First-principles data

Compound	Symmetry	Functional	Remark	Result
Rb2CuBr3Cl	No. 38	LDA	not the ground state	magnetic moment 0.00 μB/atom
SrCaNi2Zn	No. 44	AM05	-	volume 19.8 Å³/atom